Calculated properties

Within transition-state theory on rev-vdW-DF2//r²SCAN+rVV10, HfCl4 adsorbed on a full inhibitor layer of diethyl disulfide (bound by Et2S2 → 2 C2H5S*; 2.5 per nm²), less one molecule per cell, on bare Ru(0001) surface (1.57 nm² cell) (remark: not checked against measurements; with estimated vibrations) is found to have a Arrhenius activation energy of molecular desorption (250 °C) of 2.58 eV, a log10 of the rate constant of molecular desorption in s⁻¹ (150 °C) of -13.1, a log10 of the rate constant of molecular desorption in s⁻¹ (250 °C) of -7.3 and a log10 of the rate constant of molecular desorption in s⁻¹ (350 °C) of -3.3.
Within transition-state theory on r²SCAN+rVV10 (no better than guessing on published processes), the initial uptake of RuO4 with no inhibitor on TiSi$_{2}$(001) (C54, bare) vs. SiO$_{2}$ (amorphous, 4.1 OH/nm²) (precursor at 10 Pa) (remark: this method missed its lab check on sticking probabilities; first steps on ideal surfaces, not a film's selectivity; one patch of a glass that a learned potential made; the limits are for a further step that takes 1 s or no time; the slab has a lower form; this approach missed its lab check on selectivity; uptake on TiSi2(001) may be too high) is found to have a lower limit of log10 of the uptake rate on TiSi2(001) over that on SiO2 (150 °C) of 11.3, a lower limit of log10 of the uptake rate on TiSi2(001) over that on SiO2 (250 °C) of 10.0, a lower limit of log10 of the uptake rate on TiSi2(001) over that on SiO2 (350 °C) of 9.1, a upper limit of log10 of the uptake rate on TiSi2(001) over that on SiO2 (150 °C) of 23.4, a upper limit of log10 of the uptake rate on TiSi2(001) over that on SiO2 (250 °C) of 22.0 and a upper limit of log10 of the uptake rate on TiSi2(001) over that on SiO2 (350 °C) of 21.1.
Within r²SCAN, low-density amorphous InGaZnO$_{4}$ (mass density 5.53 g/cm³) containing an H_i defect (mean over O sites bonded to 1 Ga + 2 Zn) (remark: a learned potential made the glass; not checked against measurements) is found to have an energy relative to the average O site (charge +1) of -0.23 eV.
SiI$_{3}$CH$_{3}$ adsorbed on Si-terminated PtSi(011) (axes b < a < c) was studied in optB88-vdW//rev-vdW-DF2 (remark: the same calculation in rev-vdW-DF2 missed its lab check), where its adsorption energy (negative if bound) equals -0.83 eV and its formation energy (against CH4(g), SiH4(g), HI(g) and H2(g)) equals -2.84 eV.
Within r²SCAN, a Zn atom (bonded to 5 O; 2.75 Å from the defect) at interstitial H (charge +1; as a hydroxyl; nearest metals Zn at 2.4 Å, Zn at 2.6 Å, Zn at 2.6 Å, In at 2.7 Å and Zn at 2.8 Å) in amorphous indium-zinc oxide (1:2 In:Zn) (remark: not checked against measurements; a learned potential made the glass; without the cell's charged background, about 0.2 eV higher per unit of positive charge; with the core hole its sign may differ) is found to have an initial-state Zn 1s binding-energy shift (relative to its element's mean in the defect-free film) of 0.14 eV and an initial-state Zn 1s binding-energy shift (relative to the same atom without the defect) of 0.27 eV.
the gas-phase reaction Hf(NMe2)2 → Hf(NMe2) + NMe2 was studied in r²SCAN-D4//PBE0-D3(BJ) (remark: not checked against measurements), where its bond dissociation enthalpy at 298 K equals 378.4 kJ/mol.
The Sc$_\text{C}$ defect in 4H-carborundum (on the 2b site with 4 Si neighbours at a mean 1.88 Å) was studied in DD-RSH-CAM (remark: a charge may not be stable; a lower state may be missing; a further charge may be stable; this method missed its lab check), where its highest stable charge equals 4 e.
Within harmonic transition-state theory on r²SCAN+rVV10//rev-vdW-DF2, cleavage of hydrogen from surface-bound CH$_{3}$NH, with CH$_{2}$NH and H both staying adsorbed, on NbSi$_{2}$(10$\bar{1}$2) terminated by silicon (remark: the same calculation in rev-vdW-DF2 missed its lab check on barriers) is found to have a log10 of the forward rate constant in s⁻¹ (200 °C) of 0.4, a log10 of the forward rate constant in s⁻¹ (300 °C) of 2.6, a log10 of the forward rate constant in s⁻¹ (400 °C) of 4.1 and a log10 of the backward rate constant in s⁻¹ (300 °C, per site at unit coverages) of 6.1.
the aqueous cleavage of the Si-N bond of Si(NHSiH3)3-NH2 (a cluster model of silicon nitride) by water (helped by NH4⁺) (3 further explicit waters, etchant at 1 mol/L, associative path) was studied in ωB97M-V/SMD//B3LYP-D4 (remark: this method missed its lab check), where its electronic energy of the reactant complex relative to the separated reactants equals -38.8 kJ/mol, its electronic energy of the intermediate relative to the separated reactants (adduct) equals -76.8 kJ/mol, its electronic energy of the second transition state relative to the separated reactants (Si-N breaks) equals -65.0 kJ/mol and its electronic energy of the product complex relative to the separated reactants equals -91.3 kJ/mol.
Within r²SCAN+rVV10, the Cu(111)/w-Al$_{0.75}$Sc$_{0.25}$N(0001)/Cu(111) capacitor in short circuit (8 cation planes thick, ordered alloy with zigzag chains of the rarer cation, fcc Cu strained to fit the film, abrupt single-domain model, planes counted from the interface that the polarization points away from) (remark: not checked against measurements) is found to have a density of states at the Fermi level in cation plane 1 of 0.0089 per eV per cation, a density of states at the Fermi level in cation plane 2 of 0.0020 per eV per cation, a density of states at the Fermi level in cation plane 3 of 0.00017 per eV per cation, a density of states at the Fermi level in cation plane 4 of 4.5e-05 per eV per cation, a density of states at the Fermi level in cation plane 5 of 0.00015 per eV per cation and a density of states at the Fermi level in cation plane 6 of 0.00067 per eV per cation.
the gas-phase dissociative electron attachment e⁻ + PdCp(allyl) → PdCp⁻ (rearranged) + allyl was studied in ωB97M-V//ωB97X-D3(BJ) (remark: not checked against measurements), where its thermochemical threshold energy at 0 K equals 1.58 eV.
Within r²SCAN-D4//ωB97X-D3(BJ), gaseous Al(OSiH3) (name: (siloxo)aluminium) (remark: not checked against measurements) is found to have a vertical ionization energy of 8.86 eV and an adiabatic ionization energy of 8.67 eV.
the gas-phase dissociation MoMeF3 → MoMeF2 + F was studied in r²SCAN-D4//ωB97X-D3(BJ) (remark: not checked against measurements), where its bond dissociation energy at 0 K equals 5.22 eV.
Within r²SCAN, an O atom (bonded to 2 In and 1 Zn; to 2 In and 2 Zn without the defect; 3.95 Å from the defect) at interstitial H (charge -1; as a hydroxyl; nearest metals In at 2.6 Å, In at 2.7 Å, In at 2.7 Å, Zn at 2.9 Å and Zn at 3.1 Å) in amorphous indium-zinc oxide (1:1 In:Zn) (remark: such values missed their lab check; a learned potential made the glass; metals trap two of the electrons, and in HSE06 such forms are almost never as stable as charge +1; includes a lasting rearrangement of the glass) is found to have a quadrupole coupling C_Q of ¹⁷O of 2.45 MHz and a field-gradient asymmetry η of 0.25.
An O atom (bonded to 3 In and 1 Ga; 2.44 Å from the defect) at interstitial H (charge -1; as H on metal; nearest metals Ga at 1.7 Å, In at 1.9 Å, Zn at 2.2 Å, Ga at 3.0 Å and In at 3.4 Å) in non-crystalline In–Ga–Zn oxide with [In]:[Ga]:[Zn] = 3:1:2 was studied in LAK on r²SCAN geometries (remark: such values missed their lab check; a learned potential made the glass; the structure isn't a minimum in HSE06; usually not the lowest form at this charge), where its quadrupole coupling C_Q of ¹⁷O equals -1.62 MHz.
Within r²SCAN+rVV10, atomic F adsorbed on fluorinated anatase TiO2(101), with 5.2 terminal F and 5.2 bridging F per nm² (coverage 0.86 per nm²) (remark: not checked against measurements) is found to have an adsorption energy (negative if bound) of -0.81 eV and an adsorption energy (against half a free F2 molecule) of 0.06 eV.